According to r2SCAN+rVV10, NiCoTaTe2 (space group Pnma, No. 62) has a shear modulus G of 27 GPa and a Young's modulus of 68 GPa. According to r2SCAN meta-GGA, NiPt4Te4 (space group P2/m, No. 10) has a total magnetic moment per atom of 0.00 μB per atom.